DFT results

polar Pca2₁ HfO₂ containing Be on 3.12% of cation sites together with compensating O-site vacancies on 1.56% of O sites, (001)-oriented film at 0% epitaxial strain, biaxial, one Hf₃₁BeO₆₃ special quasirandom structure, uniform switching through the Pbcm phase, oxygen ions passing through the cation planes | DFT (r2SCAN) (remark: not checked against measurements) | ferroelectric switching barrier 187.7 meV per formula unit | total energy change on polarization reversal with the dopant configuration frozen 16.5 meV per formula unit | spontaneous polarization Ps (half the switched charge along c) 71.7 μC/cm2
polar orthorhombic ZrO₂ (space group 29) with a cation-site Ti fraction of 12.5%, (111) film, -2% biaxial strain, one Zr₂₈Ti₄O₆₄ SQS, lowest-barrier unconstrained switching path found, 32 f.u. | DFT (PBEsol) (remark: not checked against measurements) | ferroelectric switching barrier 16.8 meV per formula unit
polar orthorhombic (Pca21) ZrO2 with N on 3.12% of the anion sites and compensating vacancies on 1.56% of the O sites, (001) film at 0% biaxial strain, Zr32O61N2 cell, uniform polarization reversal through the tetragonal structure | HSE06 on r²SCAN+rVV10 geometries (remark: not checked against measurements) | ferroelectric switching barrier 33.9 meV per formula unit
polar Pca2₁ HfO₂ containing Lu on 6.25% of cation sites together with compensating O-site vacancies on 1.56% of O sites, ε = -2% (biaxial), (001) film, Hf₃₀Lu₂O₆₃ SQS supercell, uniform P reversal, spacer and polar layers trading places | r²SCAN+rVV10 (remark: not checked against measurements) | ferroelectric switching barrier 71.5 meV per formula unit | total energy change on polarization reversal with the dopant configuration frozen 19.1 meV per formula unit | spontaneous polarization Ps (half the switched charge along c) 55.7 μC/cm2